{"formula": "MgO", "case": "Tc incorporated on the Mg sublattice, N↑ − N↓ equivalent to 2 μB at q = +3 and 3 μB at q = +2", "xc": "HISS", "remark": "such barriers missed their lab check, and real ones can be far lower", "classical hole capture barrier at charge +2 from the configuration coordinate diagram [eV]": 0.14, "activation barrier for capture of a hole at charge +2, Marcus model [eV]": 0.14}
{"formula": "bare Mo(110)", "case": "surface Mo atom (bonded to 10 Mo, and to 2 C and Mg of the adsorbate; 0.1 Å above the adsorbate-free surface's top heavy atom; one of 2 alike) beside intact adsorbed MgCp2, coverage 0.89 per nm²", "xc": "r2SCAN ΔSCF on r2SCAN+rVV10 geometries", "remark": "its lab check passed, but had no case like this; partly dissociated, with a bond stretched by over 18%", "EB(Mo 3d5/2) (EF = 0, calibrated to one experimental line) [eV]": 227.81, "Mo 3d5/2 binding energy shift relative to the substrate peak [eV]": -0.09, "Mo 3d5/2 CLS in the initial-state approximation, relative to the substrate peak [eV]": 0.01, "final-state term of ΔEB(Mo 3d5/2) relative to the substrate peak [eV]": -0.10}